DFT results

GeSi7 (space group Pmm2), +1.5% shear strain between [100] and [010]; LDA (remark: doubtful: the k-points may have missed a band edge, or a crossing of bands); effective mass of electrons: 0.35 m0
CoAuNi₂Si₄ (space group #6), (001) biaxial strain, ε = -2%; GFN1-xTB (tight binding) (remark: doubtful: it relaxed to a cell whose proportions differ from the given one's by over 8%); strain-induced change in total energy: 4.345 meV atom⁻¹; mean biaxial stress (tension positive): -2.458 GPa
RuCoNi₂Si₈ (space group #99); r2SCAN; average DOS within approximately ±0.4 eV of the Fermi level: 0.262 states/eV per atom
ScSbSTe₂ (space group #6); PBEsol; average of the 6 shortest interatomic distances from the Sc site: 2.835 Å